## Na2Si2O5 (amorphous), reaction Na-O + H2 → Na-H + H-O of one molecule with one Na-O bond, for the bond with the lowest-lying transition state identified
r2SCAN on r2SCAN+rVV10 geometries results
remark: barely checked against measurements; a learned potential made the glass; probably about 0.2 eV too low, to judge by coupled cluster on molecules; the search is unsure in glasses with a metal; the attacked bond doesn't fully break
energy barrier relative to the most stable pre-reaction complex at the bond: 1.07 eV

## hydroxylated (110) face of rutile SnO2 with 4.7 terminal OH and 4.7 bridging OH per nm², reaction O-Sn(tBu)(NMe2)2* + H2O → O-Sn(tBu)(NMe2)(OH)* + HNMe2 (co-reactant's ligand exchange; following O-H* + Sn(tBu)(NMe2)3 → O-Sn(tBu)(NMe2)2* + HNMe2; the grafted Sn is bonded to one O of the surface), A = 1.29 nm² per surface cell
rev-vdW-DF2//r2SCAN+rVV10 results
remark: r2SCAN+rVV10 missed its lab check on barriers; a lower path may exist; sensitive to the slab's thickness
barrier height referenced to the adsorbed state: 0.44 eV
relative energy of the transition state (zero = separated reactants): -0.14 eV

## α-cristobalite SiO2(101) with 4.9 single silanols per nm², reaction Zr-O-H* + Ti(OMe)4 → Zr-O-Ti(OMe)3* + MeOH (next cycle's ligand exchange; following O-H* + ZrCl4 → O-ZrCl3* + HCl and then O-ZrCl3* + H2O → O-ZrCl2(OH)* + HCl and then O-ZrCl2(OH)* + H2O → O-ZrCl(OH)2* + HCl and then O-ZrCl(OH)2* + H2O → O-Zr(OH)3* + HCl; the grafted Zr is bonded to one O and one OH of the surface), 1.63 nm² cell
RPBE//r2SCAN+rVV10 results
remark: r2SCAN+rVV10 missed its lab check on barriers
E_act (adsorbed reactants → TS): 0.66 eV
transition state energy ETS referenced to the non-interacting reactants: 0.21 eV
reverse activation energy relative to the adsorbed products: 0.66 eV
largest energy rise from any state to any later state along the reaction coordinate, including product desorption: 0.66 eV

## H12Si108 model of a-Si:H with 10% H, reaction Si-H + HCl → Si-Cl + H2 of one molecule with one Si-H bond, one 1.49 Å bond taken as representative, with the attacked Si bonded to 2 H and 2 Si and the leaving H bonded to 1 Si
PBE0-D3(BJ) on r2SCAN+rVV10 geometries results
remark: barely checked against measurements; a learned potential made the glass; probably about 0.2 eV too low, to judge by coupled cluster on molecules
energy barrier relative to the most stable pre-reaction complex at the bond: 0.11 eV

## a-SiOCN (11 at.% H, Si40O40N18C10H14 supercell), reaction Si-O + HBr → Si-Br + H-O of one molecule with one Si-O bond, for the bond with the lowest-lying transition state identified
rev-vdW-DF2 on r2SCAN+rVV10 geometries results
remark: barely checked against measurements; the glass is a bond-switching model; probably about 0.2 eV too low, to judge by coupled cluster on molecules
energy barrier relative to the most stable pre-reaction complex at the bond: 0.93 eV

## ZrSiO4 (amorphous), reaction Si-O + NH3 → Si-NH2 + H-O of one molecule with one Si-O bond, for one representative 1.64 Å Si–O bond, attacked Si coordinated by 4 O, leaving O by 2 Si, Si–O–Si angle 120°
r2SCAN+rVV10 results
remark: barely checked against measurements; a learned potential made the glass; other bonds change too; probably about 0.2 eV too low, to judge by coupled cluster on molecules; the search is unsure in glasses with a metal; the highest of 2 saddles; includes the molecule's move from another atom, where it may react more easily
energy barrier relative to the most stable pre-reaction complex at the bond: 2.58 eV

## Si0.5Ge0.5(100) with Si–OH and Ge–H on every dimer, alternating between the two sides of the row, etch step (*Ge)2(*GeH)Si(OH) + HF(g) + H2O(g) → (*Ge)(*GeH)SiF(OH) + *GeH + H2O(g) (HF breaking the Si-Ge back bond, with H2O as the proton's relay), cleavage of the 2.39 Å bond of the Si initially coordinated by O at 1.66 Å and Ge at 2.39, 2.39 and 2.46 Å, cell area 1.22 nm²
RPBE//r2SCAN+rVV10 results
remark: r2SCAN+rVV10 missed its lab check on barriers; a lower path may exist; one random arrangement of the alloy
E_act (adsorbed reactants → TS): 1.80 eV
transition state energy ETS referenced to the free reactants: 1.24 eV
reverse activation energy relative to the adsorbed products: 1.57 eV

## (0001) facet of LaF3, ligand transfer F* + TiCl4 → Cl* + TiFCl3, which hands Cl to a top La atom (originally bonded to 9 F; already with 2 Cl in place of as many F), surface area of 1.33 nm² per cell
ωB97M-V//r2SCAN+rVV10 results
remark: r2SCAN+rVV10 missed its lab check on barriers; a higher saddle may lie on the way; other bonds change too
E(TS) − E(adsorbed state): 0.26 eV
apparent activation barrier relative to the separated reactants: -1.04 eV
reverse activation energy from the adsorbed products: 0.71 eV
maximum energy climb along the path through desorption, from any state to a later one: 1.40 eV

## α-AlF3(11-20) surface, ligand transfer F* + AlCl(CH3)2 → Cl* + AlF(CH3)2, which hands Cl to a top Al atom (originally bonded to 5 F), surface area of 1.39 nm² per cell
HSE06-D3(BJ)//r2SCAN+rVV10 results
remark: r2SCAN+rVV10 missed its lab check on barriers; a higher saddle may lie on the way; a lower path may exist
E(TS) − E(adsorbed state): 0.18 eV
apparent activation barrier relative to the separated reactants: -1.74 eV
reverse activation energy from the adsorbed products: 0.22 eV

## clean InAs(110), reaction AsH3(g) → AsH2* + H* (dissociative adsorption; AsH2 goes to the In atom and H to the As atom) at two bonded surface atoms (bare In and bare As), 1.57 nm² cell
RPBE//r2SCAN+rVV10 results
remark: r2SCAN+rVV10 missed its lab check on barriers
barrier height referenced to the adsorbed state: 1.17 eV
relative energy of the transition state (zero = separated reactants): 1.13 eV
activation energy of the reverse reaction: 1.27 eV

## (-111) facet of HfF4, ligand transfer F* + HCl → Cl* + HF, which hands Cl to a top Hf atom (originally bonded to 6 F), surface area of 1.78 nm² per cell
RPBE//r2SCAN+rVV10 results
remark: r2SCAN+rVV10 missed its lab check on barriers; the barrier may be largely the molecule's release from another site
E(TS) − E(adsorbed state): -0.01 eV
apparent activation barrier relative to the separated reactants: 0.45 eV
reverse activation energy from the adsorbed products: 0.07 eV

## zinc-blende ZnS(110) with one H2S per top Zn, two thirds intact and one third split into SH and H, etch step *Zn + *SH + HF(g) + HF(g) → *Zn-F + HF(g) + H2S(g) (HF turning SH into H2S, with a second HF as the proton's relay), surface area of 1.22 nm² per cell
r2SCAN+rVV10 results
remark: not checked against measurements; a lower path may exist; the products lie above the transition state; the reference surface relaxed to a lower form; the saddle covers only part of the step
E(TS) − E(adsorbed state): 0.76 eV
apparent activation barrier relative to the separated reactants: -0.28 eV

## OH/H-terminated Ge(100)-(2×1), one of each per dimer, with all OH groups on the same side of the dimer row, reaction O-H* + AlMe3 → O-AlMe2* + CH4 (first ligand exchange), A = 1.28 nm² per surface cell
RPBE//r2SCAN+rVV10 results
remark: r2SCAN+rVV10 missed its lab check on barriers
barrier height referenced to the adsorbed state: 0.53 eV
relative energy of the transition state (zero = separated reactants): 0.24 eV
reverse activation energy from the adsorbed products: 1.69 eV

## H-terminated Si(100)-(2×1) with one H per dimer atom, reaction Si-H* + MnCp2 → Si-Mn(C5H5)* + CpH (ligand exchange on a hydrogen-ended surface), A = 1.18 nm² per surface cell
HSE06-D3(BJ)//r2SCAN+rVV10 results
remark: not checked against measurements; a higher saddle may lie on the way; a spin crossing wasn't calculated; its electronic state is in doubt; the path was followed in a higher electronic state; the saddle covers only a later part of the step
barrier height referenced to the adsorbed state: 1.50 eV
relative energy of the transition state (zero = separated reactants): 1.12 eV
overall barrier height, largest energy difference between any state and a later, higher one, counting desorption: 1.50 eV

## fluorinated monoclinic HfO2(-111), with 18.3 F per nm², ligand transfer F* + Si(CH3)3(NMe2) → NMe2* + SiF(CH3)3, which hands NMe2 to a top Hf atom (originally bonded to 5 F and 3 O), 1.31 nm² cell
ωB97M-V//r2SCAN+rVV10 results
remark: r2SCAN+rVV10 missed its lab check on barriers; a lower path may exist; the starting site has a lower form; the surface is metastable, as it has a lower form
E(TS) − E(adsorbed state): 1.24 eV
apparent activation barrier relative to the separated reactants: 0.53 eV
reverse activation energy from the adsorbed products: 0.75 eV
maximum energy climb along the path through desorption, from any state to a later one: 1.24 eV

## (10-10) face of AlN, otherwise bare, reaction SiH2Cl2(g) + NH2* → NH(SiH2Cl)* + HCl(g) (exchange with a surface group; the two bonds swap partners) at a surface Al atom, adsorbate on an adjacent N: H, cell area: 1.23 nm²
r2SCAN+rVV10 results
remark: not checked against measurements; no saddle was found; the reference surface relaxed to a lower form; the surface rearranged as it relaxed
E_act (adsorbed reactants → TS): 3.23 eV